Simulation summary

formula	space group	system	theory	remark	overall reaction energy per removed atom [eV]
FeF3(01-12) at its fivefold site	-	reaction Fe* + 3 F* + SiCl4(g) → Fe vacancy + FeF2Cl(g) + SiFCl3(g) at a top Fe atom (originally bonded to 5 F), 1.33 nm² cell	r2SCAN+rVV10	this method missed its lab check on which materials etch	4.05
bulk solid LaCl₃	P63/m	etch reaction LaCl3(s) + 2 N2H4(g) → LaCl3(N2H4)2(g)	HSE06-D3(BJ)//r2SCAN+rVV10	only r2SCAN+rVV10 has a lab check's verdict	1.15
MnCl₂(101̄4)	-	reaction Mn* + 2 Cl* + 2 HNMe2(g) → Mn vacancy + Mn(NMe2)2(g) + 2 HCl(g) at a top Mn atom (originally bonded to 5 Cl), in-plane supercell area: 1.58 nm2	ωB97M-V//r2SCAN+rVV10	r2SCAN+rVV10 missed its lab check on which materials etch	6.02
bulk CaF2	Fm-3m	etch reaction CaF2(s) + pyridine(g) → CaF2(py)(g) (py = pyridine)	HSE06-D3(BJ)//r2SCAN+rVV10	only r2SCAN+rVV10 has a lab check's verdict	3.45
(1̄11) face of β-ZrF₄	-	reaction Zr* + 4 F* + 2 HI(g) → Zr vacancy + ZrF2I2(g) + 2 HF(g) at a top Zr atom (originally bonded to 6 F), in-plane supercell area: 1.80 nm2	rev-vdW-DF2//r2SCAN+rVV10	r2SCAN+rVV10 missed its lab check on which materials etch	2.74
bulk solid CdF₂	Fm-3m	etch reaction CdF2(s) + TMEDA(g) → CdF2(TMEDA)(g) (TMEDA = tetramethylethylenediamine)	HSE06-D3(BJ)//r2SCAN+rVV10	only r2SCAN+rVV10 has a lab check's verdict	1.43
(111) face of β-PbF₂	-	reaction Pb* + 2 F* + HCOOH(g) → Pb vacancy + PbF(HCOO)(g) + HF(g) at a top Pb atom (originally bonded to 7 F), in-plane supercell area: 1.35 nm2	r2SCAN+rVV10	this method missed its lab check on which materials etch; may include a rearrangement of the surface; the vacancy's form may be peculiar to r2SCAN+rVV10	2.55
5-coordinated surface site of ScF₃ (100)	-	reaction Sc* + 3 F* + 3 CF3COOH(g) → Sc vacancy + Sc(CF3COO)3(g) + 3 HF(g) at a top Sc atom (originally bonded to 5 F), in-plane supercell area: 1.62 nm2	HSE06-D3(BJ)//r2SCAN+rVV10	r2SCAN+rVV10 missed its lab check on which materials etch; includes a rearrangement of the surface; the vacancy's form may be peculiar to r2SCAN+rVV10	5.45
InF₃(011̄2)	-	reaction In* + 3 F* + en(g) → In vacancy + InF3(en)(g) (en = ethylenediamine) at a top In atom (originally bonded to 6 F), in-plane supercell area: 1.17 nm2	RPBE//r2SCAN+rVV10	not checked against measurements	1.78
m-HfO₂(1̄11) fluorinated to 18.3 F per nm²	-	reaction Hf* + 4 F* + 3 NH3(g) → Hf vacancy + HfF(NH2)3(g) + 3 HF(g) at a top Hf atom (originally bonded to 6 F; already out on the surface, 6.3 Å from its lattice site), 1.31 nm² supercell with the surface rebuilt	rev-vdW-DF2//r2SCAN+rVV10	r2SCAN+rVV10 missed its lab check on which materials etch; the surface has many rebuilt forms, and lower ones may exist; the surface is metastable, as it has a lower form	5.56
5-coordinated surface site of GaF₃ (011̄2)	-	reaction Ga* + 3 F* + NMe3(g) → Ga vacancy + GaF3(NMe3)(g) at a top Ga atom (originally bonded to 5 F), in-plane supercell area: 2.01 nm2	ωB97M-V//r2SCAN+rVV10	not checked against measurements	2.58
bulk solid SrF₂	Fm-3m	etch reaction SrF2(s) + 2 HI(g) → SrI2(g) + 2 HF(g)	ωB97M-V//r2SCAN+rVV10	only r2SCAN+rVV10 has a lab check's verdict	3.75
AgCl(100)	-	reaction Ag* + Cl* + C2H6(g) → Ag vacancy + Ag(C2H5)(g) + HCl(g) at a top Ag atom (originally bonded to 4 Cl), in-plane supercell area: 1.81 nm2	rev-vdW-DF2//r2SCAN+rVV10	r2SCAN+rVV10 missed its lab check on which materials etch; the whole slab distorted, so it may not be the real surface	3.68
6-coordinate surface site on α-AlF₃(011̄2)	-	reaction Al* + 3 F* + 2 Hhfac(g) → Al vacancy + AlF(hfac)2(g) + 2 HF(g) at a top Al atom (originally bonded to 6 F), in-plane supercell area: 1.92 nm2	RPBE//r2SCAN+rVV10	r2SCAN+rVV10 missed its lab check on which materials etch	2.86
NiF₂(110)	-	reaction Ni* + 2 F* + 2 CH3OH(g) → Ni vacancy + Ni(OCH3)2(g) + 2 HF(g) at a top Ni atom (originally bonded to 5 F), in-plane supercell area: 1.20 nm2	RPBE//r2SCAN+rVV10	r2SCAN+rVV10 missed its lab check on which materials etch	2.86
α-PdCl₂(110) slab	-	reaction Pd* + 2 Cl* + 2 THF(g) → Pd vacancy + PdCl2(THF)2(g) at a top Pd atom (originally bonded to 4 Cl), in-plane supercell area: 1.55 nm2	r2SCAN+rVV10	not checked against measurements	2.65